Computed values

At the r2SCAN+U+rVV10 level, Cl6 Co2 Mg1 (C2/m, No. 12) shows a mean Bader basin volume (Mg) of 5.5 Å³, a mean Bader basin volume (Co) of 12.7 Å³ and a mean Bader basin volume (Cl) of 29.6 Å³.
At the r2SCAN+U level, Np1 O6 Sr2 Ti1 (C2/m, No. 12) shows a mean Bader basin volume (Sr) of 16.7 Å³, a mean Bader basin volume (Np) of 15.8 Å³, a mean Bader basin volume (Ti) of 6.8 Å³ and a mean Bader basin volume (O) of 13.9 Å³.